Computed values

* trigonal Bi2 Br6 Cl3 Cs3 (P3̄m1, trigonal): r²SCAN+rVV10 B_0 17 GPa
* monoclinic Ca2 Ga3 Pt2 Sn1 (Cm, monoclinic): r2SCAN meta-GGA B_0 75 GPa
* orthorhombic ordered MnAs₀.₇₅P₀.₂₅ (Pmm2, orthorhombic): r2SCAN meta-GGA B_0 71 GPa
* Sr3Ca5Mn5Ti3O24 (P1): r²SCAN+U B_0 188 GPa
* monoclinic Ga1 P1 Te2 Y4 (P2/m, monoclinic): r²SCAN+rVV10 B_0 69 GPa
* monoclinic C₅H₆NO₇V₃ (P2₁, monoclinic): r²SCAN+rVV10 B_0 25 GPa
* Sc3NiPt2Sn3 (P-62m): r2SCAN meta-GGA B_0 127 GPa
* orthorhombic Al1 Ba2 Cr1 Te5 (Cmc2₁, orthorhombic): r²SCAN+rVV10 B_0 33 GPa
* tetragonal Ca2 H6 Pd1 (I4/mmm, tetragonal): r2SCAN meta-GGA B_0 67 GPa
* MnRh3In2 (P-3m1): r2SCAN meta-GGA B_0 173 GPa
* Cu5Au (P-62m): r2SCAN meta-GGA B_0 159 GPa
* cubic Ba1 Cd1 (Pm3̄m, cubic): r2SCAN meta-GGA B_0 22 GPa
* orthorhombic Cr6 Ge6 Hf1 (Amm2, orthorhombic): r2SCAN meta-GGA B_0 90 GPa
* tetragonal Bi4 Ca2 Ga1 (I4/mmm, tetragonal): r²SCAN+rVV10 B_0 44 GPa
* tetragonal ordered Hg₀.₅Zn₀.₅S₂C₂N₂ (I4̄, tetragonal): r2SCAN meta-GGA B_0 9 GPa
* rhombohedral Cr4 Cu2 Mg1 S8 (R3̄m, rhombohedral): r2SCAN meta-GGA B_0 97 GPa